Within HSE06 hybrid DFT, Ca$_{3}$PClBr$_{2}$ [P4/mmm] is found to have a calculated band gap of 2.61 eV.

Within HISS, the (100) facet of B$_{2}$NP [Pmn2$_{1}$] (12.9 Å film) is found to have a calculated band gap of 2.22 eV.